## alpha-Al2O3, (Cl_O–V_Al) defect complex, -1 charge state, S = 1/2, symmetry close to C1
DD-PBE0 on HSE06 geometries results
combined contribution of all aluminum atoms to the net spin magnetisation: -0.01 electrons
combined contribution of all chlorine atoms to the net spin magnetisation: 0.05 electrons
combined contribution of all oxygen atoms to the net spin magnetisation: 0.96 electrons